## adsorbate-free Ir(111), band of the antisymmetric Mo-F stretch of F bonded to Ir and Mo (one mode per cell) at the reacting site after the step MoF6 → MoF5* + F*, slab model with a cell area of 1.0 nm²
rev-vdW-DF2 results
remark: such values missed their lab check in r2SCAN+rVV10; the product may have lower forms
ν̃_harm: 327 cm-1

## a-InGaZnO (In:Ga:Zn = 3:2:1), O atom (bonded to 3 In and 1 Zn; 2.54 Å from the defect) at an O vacancy holding one H (charge -1; as H on metal; the missing O was bonded to 2 In and 1 Ga; nearest metals Ga at 1.7 Å, In at 1.8 Å, In at 2.2 Å, Ga at 3.1 Å and Ga at 3.4 Å)
HSE06 on r²SCAN geometries results
remark: such values missed their lab check; a learned potential made the glass; it may ionize in a larger cell; metals trap two of the electrons, and in HSE06 such forms are almost never as stable as charge +1
¹⁷O QCC (C_Q): -1.28 MHz

## BAs (F-43m) at 3.12% Sn occupancy of the B site (1.1×10²¹ Sn atoms per cm³), periodic dopants in the neutral charge state, lattice vectors of the r2SCAN-relaxed undoped host, spin-orbit effects omitted
r2SCAN results
remark: the same calculation in HSE06 missed its lab check
EF relative to the VB edge: 1.531 eV
m*e,opt: 0.376 m_0
ħω_p: 2.05 eV

## a-In-Zn-O (cation ratio In:Zn = 1:5), O atom (bonded to 1 In and 3 Zn; 3.15 Å from the defect) at an O vacancy with one H 2.6 Å away (charge +1; as H on metal; the missing O was bonded to 1 In and 3 Zn; the metals nearest to the vacant site are Zn at 2.4 Å, Zn at 2.6 Å, Zn at 2.7 Å, In at 2.9 Å and Zn at 3.1 Å)
r2SCAN results
remark: such values missed their lab check; a learned potential made the glass; includes a lasting rearrangement of the glass
¹⁷O QCC (C_Q): -2.12 MHz
asymmetry parameter of the nuclear quadrupole interaction: 0.59

## ferroelectric orthorhombic HfO2, substitutional Ta impurity at the Hf site next to interstitial H, charge -3, spin 1/2, about C1 symmetry, nucleus: O with 3 Hf at 2.10 to 2.24 Å and 1 Ta at 2.33 Å, 2.33 Å from the atom with the most spin
r²SCAN on HSE06 geometries results
remark: the electron may be partly the host's own; the sign means little, as η is near 1
¹⁷O quadrupole coupling constant: -1.26 MHz

## product complex of the gas-phase ligand exchange Cu(P(CH3)3)(acac) + Al(CH3)3 → Cu(P(CH3)3)(CH3) + Al(acac)(CH3)2, singlet; acac: acetylacetonate
r²SCAN-D4//ωB97X-D3(BJ) results
remark: not checked against measurements
enthalpy at 298 K with respect to the infinitely separated reactants: -144.9 kJ/mol

## cubic diamond (C), substitutional Mg next to substitutional O, charge +1, spin 3/2, about Cs symmetry, nucleus: C with 4 C at 1.53 to 1.55 Å, 2.33 Å from the atom with the most spin, mean of 2 alike
PBEsol on HSE06 geometries results
remark: the ground state is unsure
¹³C isotropic hyperfine parameter a_iso: 12.7 MHz
¹³C anisotropic hyperfine parameter b (A∥ = a + 2b): 1.82 MHz
atomic spin population (Voronoi partitioning): 0.044 electrons

## Hf on Si's site near the interface of pseudomorphic Si0.75Ge0.25 on Si(001), 2.0 Å into the Si from interface 1, at a site bonded to 4 Si, Fermi level at the VBM of Si0.75Ge0.25, against hcp Hf and Si
HISS results
remark: one site in one model; a hybrid's energy for a metal is a doubtful reference; not checked against measurements
formation energy for a defect charge of 0: 2.51 eV

## ZrSiO4 (I41/amd), Y on Zr's site next to interstitial H, charge 0, C1 symmetry
PBEsol at r²SCAN's lattice results
remark: the structure may be metastable in r2SCAN
length of the defect's H-O bond: 1.021 Å
H···O distance from the defect H atom to the nearest acceptor it points toward: 1.762 Å

## diamond-cubic Ge, substitutional As next to the vacancy, total spin moment of 1 μB in the 0 charge state and 0 μB in the -1 charge state
HISS results
remark: the spin is unsure; this method missed its lab check
acceptor ionization energy (0/-): 0.40 eV
E_CBM - E(0/-): 0.66 eV

## adsorbate-free In2O3(111) in the bixbyite structure, surface In atom (bonded to 5 O, and to I of the adsorbate; 1.0 Å below the adsorbate-free surface's top heavy atom) beside reacted SiH2I2 (split into H2ISi (on O) and I (on In)), 0.56 nm⁻² coverage
r²SCAN on r²SCAN+rVV10 geometries results
remark: other products may be lower
Bader atomic charge q(In) in the electronic ground state: 1.85 e
Q_Bader of In (final state, incl. core-hole charge): 2.22 e

## adsorbed N atom on ScSi(010) with Sc termination, axes c < a < b, the most weakly bound atom of an adsorbed layer of 5.2 N atoms/nm² (3 per cell), with the others left on the surface, most stable site
rev-vdW-DF2 results
largest N-induced displacement of a host atom (all N atoms in the cell combined): 0.38 Å
lattice distortion energy of the host per cell, induced by all N atoms together: 1.50 eV

## low quartz (SiO2), substitutional Hf impurity at the Si site next to a native O interstitial, charge +2, spin 1, about C1 symmetry, nucleus: O with 2 Si at 1.62 Å, 2.78 Å from the atom with the most spin
PBEsol on HSE06 geometries results
¹⁷O Fermi contact term: -4.11 MHz
anisotropic part b of the ¹⁷O hyperfine interaction (A∥ = a_iso + 2b): -2.42 MHz
¹⁷O quadrupole coupling constant: -4.89 MHz
atomic spin population (Voronoi partitioning): 0.027 electrons

## gaseous Fe(NO)2, name: dinitrosyliron
r²SCAN-D4//ωB97X-D3(BJ) results
remark: not checked against measurements; an electronic state is unsure
vertical ionisation energy (VIE): 8.28 eV

## a-Ga-Zn-O (cation ratio Ga:Zn = 1:5), Ga atom (bonded to 4 O; 3.60 Å from the defect) at an O vacancy holding two H (charge +2; as one H on metal and a hydroxyl; the missing O was bonded to 2 Ga and 1 Zn; nearest metals Ga at 1.7 Å, Zn at 2.0 Å, Ga at 2.9 Å, Zn at 3.0 Å and Ga at 3.3 Å)
r2SCAN results
remark: such values missed their lab check; a learned potential made the glass
nuclear quadrupole coupling constant C_Q of ⁷¹Ga: -10.4 MHz
asymmetry parameter of the nuclear quadrupole interaction: 0.81

## amorphous Ga-Zn oxide (Ga:Zn = 1:2), Ga atom (bonded to 4 O at 1.86 to 1.92 Å), defect-free, quenched sample 4
LAK on r²SCAN geometries results
remark: such values missed their lab check; a learned potential made the glass
nuclear quadrupole coupling constant C_Q of ⁷¹Ga: 23.0 MHz